When the reaction Si-H* + SbCl3 → Si-SbCl2* + HCl (ligand exchange on a hydrogen-ended surface) on Si(100)-2×1 with both atoms of every dimer capped by a single H (1.18 nm² simulation cell) is calculated with r2SCAN+rVV10, the d(H–Cl) at the TS (bond formed) is 1.51 Å, the d(Sb–Si) at the TS (bond formed) is 2.91 Å, the transition-state interatomic distance of the Si–H bond broken in the reaction is 1.87 Å, the transition-state interatomic distance of the Sb–Cl bond broken in the reaction is 2.88 Å and the lower bound on the imaginary frequency of the transition state is 664 cm⁻¹.